- rhombohedral Ho5S4 (No. 166), (0001) slab: r2SCAN surface formation energy 1.12 J/m2
- C (Immm): r²SCAN+rVV10 Λ50 at 300 K (phonon BTE, r2SCAN) 528.9 nm, direction-averaged phonon thermal conductivity of the isotopically pure crystal at 300 K from the Boltzmann transport equation with r2SCAN 84.22 W m⁻¹ K⁻¹, four-phonon (4ph) share of scattering among the phonons responsible for heat transport at 300 K from the Peierls–Boltzmann equation in r2SCAN 1.0 %
- tetragonal BaTi2Nb2O6 (No. 139): r2SCAN modulus of rigidity 106 GPa, tensile modulus 266 GPa
- K2MnBr5 (I4mm): r²SCAN+rVV10, an upper bound polar well depth 104.4 meV/atom, polarisation reversal barrier 104.4 meV/atom